{"formula": "TaMo5", "sg": "C2/m", "case": "(20-1) surface, ending in TaMo2 over 3 Mo and, on the other side, ending in 3 Mo over TaMo2", "xc": "r2SCAN meta-GGA", "mean surface excess energy per unit area [J/m2]": 3.03, "mean surface stress (fxx + fyy)/2 (tension positive) [N/m]": 3.3}
{"formula": "BaSrMnSe3(101) slab", "sg": "Pnma", "case": "terminated by Mn over 3 Se", "xc": "r²SCAN+rVV10", "surface energy γ [J/m2]": 0.70}
{"formula": "YxBi1−xVO4 (x = 0.625)", "sg": "I4_1/amd", "case": "random substitutional alloy", "xc": "r2SCAN meta-GGA", "V/N [Å3/atom]": 13.7}
{"formula": "Ge5Si11", "sg": "Cm", "case": "V_Si, Wyckoff site 2a, x = 1.0, y = 0, z = 0.5", "xc": "r²SCAN with HSE06 band edges", "no-phonon line energy for hole trapping by the defect in charge state -1 [eV]": 0.58, "lattice reorganization energy λ (h⁺ capture, initial q = -1) [eV]": 0.21, "mean energy of the phonons coupled to hole capture by a centre of charge -1 [meV]": 22, "lower bound on the Huang–Rhys factor S for hole capture in charge state -1": 9.7, "classical barrier ΔEb for non-radiative hole capture in the -1 charge state [eV]": 0.16, "peak photon energy emitted if hole capture by the -1 charge state is radiative [eV]": 0.37}